First-principles data

r²SCAN molecular dynamics run on reconstructed adsorbate-free β-Si₃N₄(0001), recoil ejection of Si from the surface, 1.50 nm² slab at 0 K, Si launched at 19.68 eV along the outward normal from 0.61 Å below the top atom, 4 bonds to substrate N, single run finished: local magnetic moment in the atomic spheres of the Si at 43.07 fs = 0.39 μ_B, local magnetic moment in the atomic spheres of the Si at 53.1 fs = 0.43 μ_B, local magnetic moment in the atomic spheres of the Si at 66.2 fs = 0.46 μ_B, local magnetic moment in the atomic spheres of the Si at 80.64 fs = 0.51 μ_B, local magnetic moment in the atomic spheres of the Si at 100.58 fs = 0.54 μ_B